First-principles data

Sc4Se3S [Cmmm] / DFT-r2SCAN / Wulff shape elongation 1.01 / flatness of the equilibrium crystal shape 1.01 / fraction of the Wulff shape covered by the predominant {hkl} family 67 % / weighted surface energy of the Wulff shape 0.541 J/m² / 5 nm particle formation energy -1.792 eV/atom / equilibrium morphology sphericity 0.81
Ti3Pd4 [Cmcm] / DFT-r2SCAN / bulk modulus K 167 GPa
tetragonal silicon(IV) sulfide [I-42d] / r2SCAN+rVV10 / magnetization M 0.00 μB/atom
β-ZrSi [Cmcm], interstitial Mg / DFT-r2SCAN / binding energy of a single interstitial Mg atom -5.94 eV / insertion voltage V_ins (one Mg atom added) -2.97 V / excess volume of the cell with one added Mg atom over the pristine cell 21.3 Å^3 / net cell magnetic moment change ΔM for one added Mg atom 0.00 μB
(11-23)-oriented Zr3N2 surface [R-3c] / r2SCAN+rVV10 / work function Φ 3.70 eV
Hf2CoCuGe2 [P3m1] / DFT-r2SCAN / mean atomic volume 15.7 Å³/atom
CeCu6Si2 [P4/mmm] / DFT-r2SCAN / mean atomic volume 14.2 Å³/atom
Sc2Ta3Ge4 [P21/c] / DFT-r2SCAN / E_f -0.57 eV/atom
CuZn2GaS4 [I-42m] / HSE06 with spin-orbit coupling where it matters, averaged at 300 K, over all directions / ⟨mh*⟩ (HSE06) 0.94 m_e
LiNd(SeO4)2 [P-1] / DFT-r2SCAN / crystallographic density Dx 4.40 g/cc / energy relative to the most stable decomposition products -7 meV per atom
YGa3 [P6_3/mmc] / r2SCAN+rVV10 / E_f -0.60 eV/atom
(114)-oriented ZrTi2Ga5 surface [I4/mmm] / DFT-r2SCAN / work function Φ 4.35 eV
Zn16PbSi16Sb31 [C2], (31-1) surface / DFT-r2SCAN / surface energy per unit area 0.67 J/m²
Ti3FeAs2 [P-4m2] / DFT-r2SCAN / bulk modulus K 146 GPa
YAlGeO5 [Pbam] / G₀W₀@r2SCAN / calculated difference between the direct and fundamental G0W0 band gaps without excitonic effects 0.00 eV
(110)-oriented Pd2B surface [Pnnm] / RPBE / OH adsorption energy (RPBE) -0.41 eV